Crystal; Symmetry; Functional; Remark; Result
In₂Cd₂O₅; R3m; DFT-LDA; doubtful: the gap is so narrow that the bands may be crossed or inverted; theoretical bandgap energy 0.11 eV
Co2RuAl4; R3m; MACE-MPA-0 (machine-learned potential); -; bulk elastic modulus 136 GPa